Calculated properties

In4GaPSb4 (Cm), (0 1 0) surface plane, 6.7 Å film by r2SCAN → calculated bandgap energy 0.50 eV
Ti2NbCo (P4/mmm), (1 1 0) surface plane, 4.2 Å film by MVS → calculated bandgap energy 0.00 eV